crystal	system	theory	remark	segregation energy from a substitutional site in bulk RhAl (negative if bound) [eV]
Co-for-Rh substitution at the Σ5 (310)[001] symmetric tilt grain boundary in RhAl of CsCl type	X_Rh substitutional at the GB, distance to GB plane 2.1 Å, one X atom per 0.84 nm²	r2SCAN	not checked against measurements	0.20